DFT results

We ran MACE-MPA-0 (machine-learned potential) on CdPt5Pd2 (I4/mmm) and found that its volume is 15.9 Å³/atom.

We ran PET-OMat-S (machine-learned potential) on SnSi5Ge6 (P3m1) and found that its elastic constant C44 is 38.83 GPa, its Poisson's ratio (Hill average) is 0.223, its Vickers hardness (empirical estimate) is 6.669 GPa, its longitudinal speed of sound in a polycrystal is 5.462 km/s, its transverse speed of sound in a polycrystal is 3.260 km/s and its elastic Debye temperature is 377.0 K.

We ran HSE06 on MoNi7 (P-6m2) (+1% biaxial strain in the (0001) plane) and found that its calculated band gap is 0.00 eV.

Experiment gives ZnTe (F-43m) an electron mass of 0.12 m_e (average weighted mass). We ran r2SCAN+D3(BJ) on ZnTe (R-3m) (remark: doubtful) and found that its electron effective mass is 0.17 m_e.